formula, symmetry, system, theory, Ir isomer shift δ (vs. Ir metal) [mm/s]
AuIrNi, "P4/nmm, #129", Mössbauer signal from 193Ir nuclei, r2SCAN meta-GGA, 0.29